First-principles data

## elementary step Ta(CH₃)₃Cl₂* + AlH(CH₃)₂* → Ta(CH₃)₃Cl* + AlH(CH₃)₂Cl* on Al-terminated Al₃Ta(110)
harmonic transition-state theory on RPBE//rev-vdW-DF2 results
remark: DFT didn't follow the whole path
base-10 logarithm of the per-site reverse rate constant in s⁻¹ at 300 °C and unit coverages: -4.0

## surface step CH₃C* ⟶ CH₃* + C* on the silicon-terminated (112) facet of tetragonal WSi₂
harmonic transition-state theory on RPBE//rev-vdW-DF2 results
remark: the surface itself rearranges
base-10 logarithm of the per-site reverse rate constant in s⁻¹ at 300 °C and unit coverages: -4.5

## the reaction AlH3Br* → AlH2Br* + H* on Mo(110)
harmonic transition-state theory on rev-vdW-DF2 results
remark: this method missed its lab check on barriers
base-10 logarithm of the per-site reverse rate constant in s⁻¹ at 300 °C and unit coverages: 11.6

## C₂H₂(ads) → 2 CH(ads) on Ir(111) with 23.3 preadsorbed B atoms per nm², 1.03 nm² cell
harmonic transition-state theory on RPBE//rev-vdW-DF2 results
remark: the surface itself rearranges; the layer rearranges into a lower form than its reference; the saddle has no imaginary mode on a rigid slab; the layer rearranges into a higher form than its reference, and a lower one may exist; the search may have missed a lower arrangement of the layer
base-10 logarithm of the per-site reverse rate constant in s⁻¹ at 300 °C and unit coverages: -6.8

## reaction HCl* → Cl* + H* on Al-terminated θ-CuAl2(001) precovered with 5.5 Cl per nm², 1.46 nm² cell
harmonic transition-state theory on rev-vdW-DF2 results
remark: this method missed its lab check on clean surfaces' barriers
base-10 logarithm of the per-site reverse rate constant in s⁻¹ at 300 °C and unit coverages: 3.0

## Si₂H₆(ads) → 2 SiH₃(ads) on Ru(0001) with 5.9 preadsorbed O atoms per nm², 1.02 nm² cell
harmonic transition-state theory on RPBE//rev-vdW-DF2 results
base-10 logarithm of the per-site reverse rate constant in s⁻¹ at 300 °C and unit coverages: 7.3
log10 of the reactive sticking coefficient at 300 °C, neglecting site blocking by the layer: 0.0

## reaction AlH(CH₃)₂* + IrF₆* → AlH(CH₃)₂F* + IrF₅* on the Al/Ir-terminated IrAl(110) surface
harmonic transition-state theory on rev-vdW-DF2 results
remark: this method missed its lab check on barriers; a bond is so stretched that an adsorbate may be little more than its pieces; the barrier may be far too high, as the path may not begin at the reactant's lowest pose; the saddle is mainly another motion than the bond's breaking; further bonds break past the saddle
base-10 logarithm of the per-site reverse rate constant in s⁻¹ at 300 °C and unit coverages: -18.8

## WO₂Cl₂* + Zn* -> WO₂Cl* + ZnCl* on W (110)
harmonic transition-state theory on r2SCAN+rVV10//rev-vdW-DF2 results
remark: the same calculation in rev-vdW-DF2 missed its lab check on barriers; only an estimate, as no saddle converged
base-10 logarithm of the per-site reverse rate constant in s⁻¹ at 300 °C and unit coverages: 7.7

## reaction Al(Me-amd)(CH3)2* → Al(Me-amd)(CH3)* + CH3* on Cu(111), Me-amd: N,N'-dimethylacetamidinate
harmonic transition-state theory on RPBE//rev-vdW-DF2 results
base-10 logarithm of the per-site reverse rate constant in s⁻¹ at 300 °C and unit coverages: 4.6
log10 of the reactive sticking coefficient at 300 °C: -19.6

## the reaction chd* → cyclo[CH2CHCHCHCHCH]* + H* on Al-terminated Al3Ti(110), chd: 1,3-cyclohexadiene
harmonic transition-state theory on RPBE//rev-vdW-DF2 results
base-10 logarithm of the per-site reverse rate constant in s⁻¹ at 300 °C and unit coverages: 6.4
log10 of the reactive sticking coefficient at 300 °C: -13.7

## the reaction RuCl(CO)* → RuCl* + CO* on Al-terminated RuAl(100) precovered with 5.6 I per nm², 1.07 nm² cell
harmonic transition-state theory on optB88-vdW//rev-vdW-DF2 results
remark: the same calculation in rev-vdW-DF2 missed its lab check on clean surfaces' barriers; the surface itself rearranges; the barrier may be too high, as the path starts above the reactants' lowest state; the saddle has no imaginary mode on a rigid slab
base-10 logarithm of the per-site reverse rate constant in s⁻¹ at 300 °C and unit coverages: 5.3

## OSiO* → SiO* + O* on the Si-terminated C54-TiSi₂(111) surface
harmonic transition-state theory on rev-vdW-DF2 results
remark: this method missed its lab check on barriers; the surface itself rearranges; a lower minimum than the products' lies just after the saddle
base-10 logarithm of the per-site reverse rate constant in s⁻¹ at 300 °C and unit coverages: 9.4

## dissociation of adsorbed cyclo[CH(SiH₃)CHCHCHCH] into adsorbed Cp and SiH₃ on the Si-terminated (112) surface of tetragonal MoSi₂
harmonic transition-state theory on RPBE//rev-vdW-DF2 results
remark: the surface itself rearranges; a much lower path may exist
base-10 logarithm of the per-site reverse rate constant in s⁻¹ at 300 °C and unit coverages: -0.3

## reaction Ti(cyclo[CCHCHCHCH])Cl3* → TiCl3* + cyclo[CCHCHCHCH]* on Al-terminated γ-TiAl(110)
harmonic transition-state theory on RPBE//rev-vdW-DF2 results
remark: may include the slab's own magnetism
base-10 logarithm of the per-site reverse rate constant in s⁻¹ at 300 °C and unit coverages: 13.0

## reaction RhO(Cp)* → RhO* + (Cp)* on Rh(211)
harmonic transition-state theory on RPBE//rev-vdW-DF2 results
remark: the saddle has no imaginary mode on a rigid slab
base-10 logarithm of the per-site reverse rate constant in s⁻¹ at 300 °C and unit coverages: 10.2

## reaction of adsorbed N₂H₄ with adsorbed O to produce adsorbed NH₂NH and OH on the Mo/N-terminated (001) surface of β-Mo₂N
harmonic transition-state theory on RPBE//rev-vdW-DF2 results
base-10 logarithm of the per-site reverse rate constant in s⁻¹ at 300 °C and unit coverages: 10.8